DFT results

Calculations on LaMgSnI (space group P-3m1) with HSE yield a calculated band gap of 0.96 eV. With HSE, we obtain for Fe3AlO6 (space group Pna21) a calculated least direct gap of 3.53 eV and a density of 4.75 g/cm³.